DFT results

a regular In atom (as a self-trapping site) near the interface of amorphous HfO2 on amorphous In3GaZn2O8 (6.2 Å from interface 2 in a-In3GaZn2O8, coordinated by 4 O) was studied in r²SCAN (remark: one site in one model; shallow levels aren't counted), where its lowest-formation-energy charge state across the whole amorphous In3GaZn2O8 band gap equals 0.00 e.